formula & space group & system & functional & remark & result \\
\hline
FeGaAl & I4mm & neutral point defect Fe_{Ga}, 27-atom supercell & r2SCAN+rVV10 & - & net spin magnetization integrated over the cell 14.95 μ_B; largest on-site spin moment 2.801 μ_B \\
Bi2Se2ClI & P3m1 & point defect Te_{I}, 1-in-4 replacement & LDA (VWN) & doubtful: the moment doesn't fit the electron count, so bands are partly filled on this k-mesh & net spin magnetization integrated over the cell 0.685 μ_B; largest on-site spin moment 0.162 μ_B \\
Sr2InSbO6 & P21/c & neutral In vacancy, 40-atom cell & r²SCAN & - & net spin magnetization integrated over the cell 3 μ_B; largest on-site spin moment 0.491 μ_B \\
CaSO4 & P6422 & V substituting for S, 1 in 6 & GGA-PBEsol & - & net spin magnetization integrated over the cell 0.999 μ_B; largest on-site spin moment 0.157 μ_B \\
gamma-tungsten trioxide & - & point defect Sc_{W} (site 1 of 2), 1-in-8 replacement & vdW-DF2 & doubtful & net spin magnetization integrated over the cell 3.003 μ_B \\
ScIn2AlN4 & Amm2 & point defect Mg_{Sc}, 1-in-4 replacement & r2SCAN+D3(BJ) & - & net spin magnetization integrated over the cell 1 μ_B; largest on-site spin moment 0.124 μ_B \\
RaHN & I4mm & neutral point defect Va_{Ra}, 24-atom supercell & OFR2 & - & net spin magnetization integrated over the cell 2 μ_B; largest on-site spin moment 0.244 μ_B \\
AgCrTiS4 & I212121 & point defect Bi_{Ti}, 1-in-4 replacement & revTPSS & doubtful: the moment doesn't fit the electron count, so bands are partly filled on this k-mesh & net spin magnetization integrated over the cell 11.11 μ_B; largest on-site spin moment 2.826 μ_B \\
BaGa & R-3m & neutral point defect O_{i}, 28-atom supercell & HSE & doubtful: a hybrid seldom loses a moment, so this one has probably kept a false state from its start & net spin magnetization integrated over the cell 0.000 μ_B; largest on-site spin moment 0.025 μ_B \\
nickel dicyanamide & P42/mnm & point defect Ga_{Ni}, 1-in-4 replacement & r2SCAN+rVV10 & - & net spin magnetization integrated over the cell 5 μ_B; largest on-site spin moment 1.615 μ_B \\
Zn3V2O8 & Cmce & Ag substituting for V, 1 in 4 & GGA-PBEsol & doubtful: the moment doesn't fit the electron count, so bands are partly filled on this k-mesh & net spin magnetization integrated over the cell 3.849 μ_B; largest on-site spin moment 0.704 μ_B \\
Zr3GeO8 & I-42m & point defect Mn_{Ge}, 1-in-4 replacement & TASK & - & net spin magnetization integrated over the cell 3.018 μ_B; largest on-site spin moment 3.026 μ_B \\